{"formula": "Pd4S3O", "sg": "I-42m, No. 121", "xc": "PET-OMAD-S (machine-learned potential)", "bulk modulus [GPa]": 112}
{"formula": "KLiGeF6", "sg": "P312, No. 149", "xc": "PET-MAD-S 1.6 (machine-learned potential)", "bulk modulus [GPa]": 33}
{"formula": "MgTlO6I", "sg": "P312, No. 149", "xc": "PBEsol", "bulk modulus [GPa]": 123}
{"formula": "PbSi5", "sg": "C2/m", "xc": "HSE06", "bulk modulus [GPa]": 79}